Calculated properties

1. boron oxyfluoride (Pnma, No. 62): derived from diffusion Monte Carlo on cohesion (with LDA's fixed nodes) and from the RPA on formation and cohesion (on r²SCAN's orbitals) cohesive-energy deficit in the random-phase approximation (RPA) 0.38 eV per atom
2. Ti6N5 (C2/m): PBEsol+DMFT at 600 K, paramagnetic DFT+DMFT mass enhancement factor 1.18, Sommerfeld constant per formula unit calculated within DMFT 16.8 mJ/(mol K²), instantaneous local moment from dynamical mean-field theory 1.48 Bohr magnetons, long-time local moment from DMFT 0.07 Bohr magnetons, paramagnetic DMFT band gap 0.0 eV
3. hafnium niobium selenide (HfNbSe4) (P3m1, No. 156): r²SCAN+rVV10 (remark: the magnetic order is undecided) maximum magnetic moment on an individual atom 0.60 Bohr magnetons, saturation magnetisation μ_0M_s 0.07 T, magnitude of the spin polarisation P at the Fermi energy 66 %, energy gain of the FM state over the most stable alternative spin configuration 0.0 meV per magnetic atom
4. La2V5Sb3 (Amm2): r²SCAN+rVV10 atomic volume 22.9 Å³/atom